Formula	Symmetry	Method	Result
Rb₆HgF₁₂	R-3	HSE	maximum absolute site-projected moment within F spheres 0.49 μB; maximum absolute site-projected moment within Hg spheres 0.34 μB
Li6CdF12	R-3	HSE	maximum absolute site-projected moment within F spheres 0.50 μB; maximum absolute site-projected moment within Cd spheres 0.17 μB